Simulation summary

formula & case & functional & remark & result \\
\hline
O vacancy in the vicinity of the a-Al2O3/a-HfO2 interface & 5.2 Å from interface 2 in a-HfO2, coordinated by 4 Hf & HISS & one site in one model; a metastable level in HSE06; the same calculation in HSE06 missed its lab check & trap energy ET − EV for the +1/0 transition, with respect to the a-HfO2 valence band 4.37 eV \\
substitutional Ti on an Hf site near the amorphous HfO2/amorphous SiO2 interface & 0.4 Å from interface 2 in a-HfO2, coordinated by 7 O & r²SCAN & one site in one model; the glass itself may hold the carrier; includes a wider rearrangement of the stack; not converged with the cell's size; the same calculation in HSE06 missed its lab check & trap energy ET − EV for the -1/-3 transition, with respect to the a-HfO2 valence band 3.83 eV; trap energy ET − EV for the -3/-4 transition, with respect to the a-HfO2 valence band 4.44 eV \\